WC in P-6m2, dissolved Sn, rich limits set by the pure elements or spontaneous vacancies, ignoring other compounds | r2SCAN (remark: this method missed its lab check; this route is in doubt) | equilibrium activation energy of diffusion by C vacancies, from its most stable site (W-rich): 9.39 eV | equilibrium activation energy of diffusion by C vacancies, from its most stable site (C-rich): 10.77 eV